Zr2V3Al (R-3m), neutral V-on-Al antisite, 24-atom cell, from the pure elements by mBEEF (remark: doubtful: it includes the strain energy of another functional's geometry) → defect formation energy 0.78 eV
trigonal MoZrSeTe3 (P3m1), neutral vacancy on the molybdenum sublattice, 24-atom cell, from the pure elements by DFT-LDA (remark: doubtful: it includes the strain energy of another functional's geometry) → defect formation energy 2.95 eV
tetragonal W3B2 (P4/mbm), neutral vacancy on the boron sublattice, 30-atom cell, W-rich by PET-OMAD-S (machine-learned potential) → defect formation energy 0.45 eV
KMgCl3 (P4/mbm), neutral K vacancy, 40-atom cell, from the pure elements by MACE-MPA-0+D3(BJ) (machine-learned potential) → defect formation energy 4.32 eV
tetragonal Zr4HfC4 (I4/m), neutral vacancy on the carbon sublattice, 36-atom cell, from the pure elements by r2SCAN meta-GGA → defect formation energy 2.29 eV
PtCoSe4, neutral vacancy on the cobalt sublattice in a sheet, 36-atom cell, from the pure elements by DFT (PBEsol) → defect formation energy 1.87 eV
tetragonal GaBP2 (P-4m2), neutral krypton at an interstitial site, 32-atom cell, from the pure elements by DFT (PBEsol) → defect formation energy 6.75 eV
monoclinic Sb3AsTe3 (C2/m), neutral tellurium-on-antimony antisite (site 3 of 3), 42-atom cell, from the pure elements by TM (remark: doubtful: it includes the strain energy of another functional's geometry) → defect formation energy 1.04 eV
monoclinic TaZr2HfSe8 (C2/m), neutral vacancy on the selenium sublattice (site 2 of 4), 24-atom cell, from the pure elements by BEEF-vdW (remark: doubtful: it includes the strain energy of another functional's geometry) → defect formation energy 3.18 eV
In4GaAl3N8 (Pm), neutral In vacancy (site 4 of 4), 32-atom cell, from the pure elements by r2SCAN meta-GGA → defect formation energy 6.15 eV
orthorhombic ordered In0.8Al0.2P0.4As0.6 (Imm2), neutral arsenic-on-indium antisite (site 3 of 4), 30-atom cell, from the pure elements by DFT (PBEsol) → defect formation energy 1.76 eV
monoclinic ordered Ga0.875Al0.125P (Pm), neutral vacancy on the gallium sublattice (site 3 of 5), 32-atom cell, from the pure elements by MACE-MPA-0+D3(BJ) (machine-learned potential) → defect formation energy 3.01 eV
Mn2Cr3FeO8 (R-3m), neutral Cr vacancy, 28-atom cell, from the pure elements by DFT (PBEsol) → defect formation energy 3.06 eV
tetragonal AgZr5 (P4/mmm), neutral hydrogen at an interstitial site, 24-atom cell, Ag-rich by mBEEF (remark: doubtful: it includes the strain energy of another functional's geometry) → defect formation energy -0.62 eV
triclinic Pd2F5 (P-1), neutral vacancy on the palladium sublattice (site 2 of 2), 28-atom cell, F-rich by r2SCAN meta-GGA → defect formation energy -3.48 eV
tetragonal Ga5CuTe8 (P-42m), neutral vacancy on the gallium sublattice (site 2 of 2), 28-atom cell, from the pure elements by HSE06 hybrid DFT (remark: doubtful: it includes the strain energy of another functional's geometry) → defect formation energy 3.09 eV
SrMgNiGa (R3m), neutral Ni-on-Mg antisite, 32-atom cell, from the pure elements by HSE06 hybrid DFT (remark: doubtful: it includes the strain energy of another functional's geometry) → defect formation energy 0.17 eV
orthorhombic WTi (Pmmn), neutral vacancy on the tungsten sublattice (next to 8 Ti and 6 W), 32-atom cell, Ti-rich by OFR2 (remark: doubtful: it includes the strain energy of another functional's geometry) → defect formation energy 4.76 eV
triclinic ordered Ga0.5Al0.5As (P1), neutral vacancy on the aluminum sublattice (site 2 of 3), 24-atom cell, from the pure elements by DFT (PBEsol) (remark: doubtful) → defect formation energy 3.61 eV
In3Sn5 (Pmmm), neutral Sn vacancy (site 2 of 4), 32-atom cell, In-rich by DFT (PBEsol) → defect formation energy 0.40 eV
tetragonal MgCaRb2Sb2 (P-4m2), neutral magnesium-on-calcium antisite, 24-atom cell, from the pure elements by r²SCAN+D3(BJ)-ATM → defect formation energy 0.85 eV
tetragonal Ga4AuPd3La2 (P-4m2), neutral vacancy on the gallium sublattice (site 2 of 3), 30-atom cell, from the pure elements by r2SCAN meta-GGA → defect formation energy 1.68 eV
orthorhombic AuIr3Y2Si4 (C222), neutral silicon-on-gold antisite, 40-atom cell, from the pure elements by DFT (PBEsol) → defect formation energy 0.19 eV
monoclinic HfCs2F4Cl2 (C2/m), neutral vacancy on the fluorine sublattice, 36-atom cell, from the pure elements by r2SCAN meta-GGA → defect formation energy 6.70 eV
tetragonal Pd12La3Ca (P4/mmm), neutral vacancy on the palladium sublattice (site 5 of 5), 32-atom cell, from the pure elements by r2SCAN meta-GGA → defect formation energy 1.18 eV
monoclinic Al6AsSb5 (Cm), neutral antimony-on-aluminum antisite (site 3 of 6), 48-atom cell, from the pure elements by HSE06 hybrid DFT → defect formation energy 2.17 eV
trigonal SnPb2S2Te (P3m1), neutral tin-on-lead antisite (site 2 of 4), 36-atom cell, from the pure elements by HSE06 hybrid DFT (remark: doubtful: the cells may differ in a second way, such as a distortion that only some of them made, so their differences needn't come from the stated change) → defect formation energy 0.28 eV
rhombohedral Ga3Co2Fe3 (R3m), neutral cobalt-on-iron antisite (next to 6 Co, 1 Fe and 7 Ga), 48-atom cell, from the pure elements by PET-OMat-S (machine-learned potential) → defect formation energy -0.48 eV
monoclinic ScSeS (C2/m), neutral scandium-on-selenium antisite, 36-atom cell, from the pure elements by DFT (PBEsol) → defect formation energy -1.46 eV
tetragonal AgPt2Y5 (I4/mcm), neutral yttrium-on-silver antisite, 32-atom cell, from the pure elements by PET-OMat-S (machine-learned potential) → defect formation energy 1.69 eV
hexagonal In2Pd3La (P63/mmc), neutral lanthanum self-interstitial, 36-atom cell, from the pure elements by r2SCAN meta-GGA (remark: doubtful) → defect formation energy 2.07 eV
orthorhombic ordered Hf0.5Ti0.5WO4 (Imm2), neutral hafnium-on-tungsten antisite (site 1 of 2), 36-atom cell, from the pure elements by TM (remark: doubtful: it includes the strain energy of another functional's geometry) → defect formation energy -5.45 eV